PET-MAD-S 1.6 (machine-learned potential) gives NaLi2VS2Se2 in Cmm2, orthorhombic a highest zone-center phonon frequency of the computed cell of 509.0 cm⁻¹ and a mixing enthalpy with respect to Cmm2 Li3VS2Se2 and Cmm2 Na3VS2Se2 of -3.266 meV per atom.
GAM predicts that ordered Al0.5Ga0.5P0.75As0.25 in Fmm2, orthorhombic has a highest zone-center phonon frequency of the computed cell of 418.1 cm⁻¹.
PET-OMat-S (machine-learned potential) gives Cu2SiTe3 in Cm, monoclinic a highest zone-center phonon frequency of the computed cell of 339.3 cm⁻¹.
r2SCAN predicts that Zn2HgSe2Te in Cm, monoclinic has a highest zone-center phonon frequency of the computed cell of 210.5 cm⁻¹.
LDA gives Pb3STeSe in C2/m, monoclinic a highest zone-center phonon frequency of the computed cell of 192.1 cm⁻¹.
PBEsol gives Cu2InBS4 in I-4 a highest zone-center phonon frequency of the computed cell of 595.1 cm⁻¹ and a mixing enthalpy with respect to I-42d CuInS2 and I-42d CuBS2 of 27.18 meV per atom.
PBEsol gives orthorhombic SrCuO2 (remark: doubtful) a highest zone-center phonon frequency of the computed cell of 554.0 cm⁻¹.
PBEsol gives NaAgC2 in P-6m2 a highest zone-center phonon frequency of the computed cell of 1974 cm⁻¹.
HSE06 predicts that MnGa2S2O2 in C2 (remark: not the ground state) has a highest zone-center phonon frequency of the computed cell of 627.0 cm⁻¹ and a mixing enthalpy with respect to I-4 MnGa2S4 and I-4 MnGa2O4 of 40.87 meV per atom.
PBEsol gives MnSe in I-4m2, tetragonal a highest zone-center phonon frequency of the computed cell of 231.7 cm⁻¹ and a largest atomic spin magnetic moment of 3.905 Bohr magnetons.
PBEsol gives ordered PbSnSeS0.5Te0.5 in Cm, monoclinic a highest zone-center phonon frequency of the computed cell of 165.7 cm⁻¹ and a mixing enthalpy with respect to Cm Pb2Sn2S3Te and Cm Pb2Sn2Se3Te of 1.835 meV per atom.
MACE-MPA-0 (machine-learned potential) gives Ti4MoPt in P4/mmm, tetragonal a highest zone-center phonon frequency of the computed cell of 271.2 cm⁻¹.